DFT results

Task: estimate the PBEsol+D3(BJ) result for HgBaAsH [P4/nmm, No. 129] (remark: doubtful: it includes the strain energy of another functional's geometry).
Answer: energy of formation -0.57 eV/atom

Task: estimate the vdW-DF2 result for HfPdNi2Ge2 [P4mm] (+1% biaxial strain in the (001) plane).
Answer: density of states within about 0.2 eV of the Fermi level 0.965 states/eV per atom